Calculated properties

Within r2SCAN, ScIr₂ [P6₃/mmc, No. 194] is found to have an elastic constant (C11) of 425 GPa, an elastic constant (C12) of 168 GPa, an elastic constant (C13) of 139 GPa, an elastic constant (C33) of 409 GPa and an elastic constant (C44) of 42.7 GPa.
Tl₂CoF₄ [C2/m, No. 12] was studied in r²SCAN+U (remark: elastically unstable), where its elastic constant (C46) equals -0.2 GPa.
Within r2SCAN, MgPdTe [F-43m] is found to have an elastic constant (C11) of 106 GPa, an elastic constant (C12) of 71.7 GPa and an elastic constant (C44) of 30.6 GPa.
Within r2SCAN, ZnTaO3F [P-1] is found to have an elastic constant (C45) of -2.2 GPa, an elastic constant (C46) of -1.2 GPa and an elastic constant (C56) of 4.1 GPa.
MgPdAuZn [F-43m] was studied in r2SCAN, where its elastic constant (C11) equals 129 GPa, its elastic constant (C12) equals 119 GPa and its elastic constant (C44) equals 65.4 GPa.
Within r²SCAN+rVV10, C₂₆H₃₁NO₃ [P1, No. 1] is found to have an elastic constant (C11) of 20.2 GPa, an elastic constant (C12) of 8.4 GPa, an elastic constant (C13) of 5.7 GPa, an elastic constant (C22) of 21.0 GPa, an elastic constant (C23) of 11.7 GPa and an elastic constant (C33) of 25.5 GPa.
monazite EuPO₄ was studied in r2SCAN, where its elastic constant (C44) equals 53.7 GPa, its elastic constant (C55) equals 52.7 GPa, its elastic constant (C66) equals 52.3 GPa, its elastic constant (C15) equals 1.8 GPa, its elastic constant (C25) equals -15.0 GPa and its elastic constant (C35) equals -16.2 GPa.
C14H12N2O8 [P-1] was studied in r²SCAN+rVV10, where its elastic constant (C24) equals 32.7 GPa, its elastic constant (C25) equals 18.0 GPa, its elastic constant (C26) equals 34.8 GPa, its elastic constant (C34) equals 4.5 GPa, its elastic constant (C35) equals 0.2 GPa and its elastic constant (C36) equals 14.9 GPa.
Sc₂PdAl₈ [P4/mmm, No. 123] was studied in r2SCAN, where its elastic constant (C11) equals 206 GPa, its elastic constant (C12) equals 29.6 GPa, its elastic constant (C13) equals 58.9 GPa, its elastic constant (C33) equals 189 GPa, its elastic constant (C44) equals 73.8 GPa and its elastic constant (C66) equals 56.5 GPa.
Within r2SCAN, La2TiGe6 [Fm-3m] is found to have an elastic constant (C11) of 133 GPa, an elastic constant (C12) of 64.1 GPa and an elastic constant (C44) of 38.1 GPa.
Within r²SCAN+rVV10, Sr4AsNTe [Cmcm] is found to have an elastic constant (C11) of 87.5 GPa, an elastic constant (C12) of 22.5 GPa, an elastic constant (C13) of 28.3 GPa, an elastic constant (C22) of 91.3 GPa, an elastic constant (C23) of 25.2 GPa and an elastic constant (C33) of 86.2 GPa.
Nb₄InSiC₂ [P6̄m2, No. 187] was studied in r2SCAN, where its elastic constant (C11) equals 283 GPa, its elastic constant (C12) equals 98.2 GPa, its elastic constant (C13) equals 164 GPa, its elastic constant (C33) equals 277 GPa and its elastic constant (C44) equals 142 GPa.
Within r2SCAN, Ti4MoBi [C2/m] is found to have an elastic constant (C46) of -2.2 GPa.
Sr₂MgSn [Fm3̄m, No. 225] was studied in r2SCAN, where its elastic constant (C11) equals 43.8 GPa, its elastic constant (C12) equals 20.7 GPa and its elastic constant (C44) equals 28.8 GPa.
TaW₆Mo [P4/mmm, No. 123] was studied in r2SCAN, where its elastic constant (C11) equals 484 GPa, its elastic constant (C12) equals 224 GPa, its elastic constant (C13) equals 191 GPa, its elastic constant (C33) equals 516 GPa, its elastic constant (C44) equals 131 GPa and its elastic constant (C66) equals 165 GPa.
Within r²SCAN+rVV10, rocksalt TbSb is found to have an elastic constant (C11) of 167 GPa, an elastic constant (C12) of 17.0 GPa and an elastic constant (C44) of 27.9 GPa.
AgC₄NH₃I [P1̄, No. 2] was studied in r²SCAN+rVV10, where its elastic constant (C45) equals -1.4 GPa, its elastic constant (C46) equals 1.0 GPa and its elastic constant (C56) equals 1.7 GPa.
BaB₄Se₇ [Pmn2₁, No. 31] was studied in r2SCAN, where its elastic constant (C44) equals 34.4 GPa, its elastic constant (C55) equals 45.1 GPa and its elastic constant (C66) equals 46.2 GPa.
Within r2SCAN, Zr₂AuAl₂ [C2/m, No. 12] is found to have an elastic constant (C46) of 5.7 GPa.
Within r2SCAN, Heusler MgPd₂Sb is found to have an elastic constant (C11) of 136 GPa, an elastic constant (C12) of 110 GPa and an elastic constant (C44) of 53.6 GPa.
Ni3Cu4Zn [C2/m] was studied in r2SCAN, where its elastic constant (C46) equals -36.4 GPa.
Within r2SCAN, V3FeAs4 [Pm] is found to have an elastic constant (C11) of 163 GPa, an elastic constant (C12) of 79.7 GPa, an elastic constant (C13) of 79.3 GPa, an elastic constant (C22) of 130 GPa, an elastic constant (C23) of 54.0 GPa and an elastic constant (C33) of 176 GPa.
Within r2SCAN, Ba₈Pt₃Au₂ [C2/m, No. 12] is found to have an elastic constant (C46) of -0.6 GPa.
Tb₂Fe₁₂P₇ [Pm, No. 6] was studied in r2SCAN, where its elastic constant (C44) equals 91.1 GPa, its elastic constant (C55) equals 86.7 GPa, its elastic constant (C66) equals 87.8 GPa, its elastic constant (C15) equals 8.1 GPa, its elastic constant (C25) equals -7.9 GPa and its elastic constant (C35) equals 2.1 GPa.